LDA gives trigonal Pt₂Al₃ (P3̄m1, trigonal) an atomic volume of 15 Å³/atom.

HSE06 predicts that tetragonal Ti₂CuGe (P4/mmm, tetragonal) (biaxially strained by +1% in the (001) plane, cell otherwise fixed) (remark: doubtful: differences from other cells or methods may come from unequal k-meshes, smearings or other settings) has a lowest q = 0 optical phonon frequency ν_opt (minus sign if imaginary) of 120.9 1/cm.

PET-OMAD-S (machine-learned potential) predicts that BiNbO4 (Cmc21) (+2% biaxial strain in the (001) plane, other dimensions held) has an E_strained − E_unstrained of 8.518 meV atom⁻¹ and a direction-averaged in-plane stress σ_ip (positive for tension) of 4.833 GPa.

PBEsol predicts that hexagonal Ni₂SnSb (P6̄m2, hexagonal) ((0001) biaxial strain, ε = -1.2%) has an in-plane ρ_0 × λ (⊥ c) of 7.994 10⁻¹⁶ Ω m², an out-of-plane (c-axis) ρλ product of 14.29 10⁻¹⁶ Ω m², an E_strained − E_unstrained of 2.976 meV atom⁻¹ and a direction-averaged in-plane stress σ_ip (positive for tension) of -2.316 GPa.

HSEsol gives YPt2Ga3 (P6/mmm) a N(E) within ~0.2 eV of E_F of 0.290 states/eV per atom.

vdW-DF2 predicts that monoclinic Be₂Zn₃CdSe₂Te₄ (C2, monoclinic) has a calculated minimum direct band gap of 0.777 eV.

MACE-MPA-0+D3(BJ) (machine-learned potential) gives LaBiO2Se (I4mm) (remark: without LO-TO splitting) a highest-frequency Γ mode without LO–TO splitting of 417 1/cm.

SCAN+rVV10 gives tetragonal Al₃P₂As (I4̄m2, tetragonal) a ΔH_f of -0.7 eV atom⁻¹.

r²SCAN+SOC predicts that tetragonal Cu₅SnSb (P4/mmm, tetragonal) has a N(E) within ~0.2 eV of E_F of 0.266 states/eV per atom.

r2SCAN gives tetragonal SrPtAl₃ (I4mm, tetragonal) a ΔH_f of -0.7 eV atom⁻¹.

HSE06 predicts that HfZrW2V4Ge4 (I4mm) has a lowest q = 0 optical phonon frequency ν_opt (minus sign if imaginary) of 82.86 1/cm.

PET-OMat-S (machine-learned potential) gives tetragonal ordered PbSe₀.₅Te₀.₅ (P4/nmm, tetragonal) an atomic volume of 33 Å³/atom.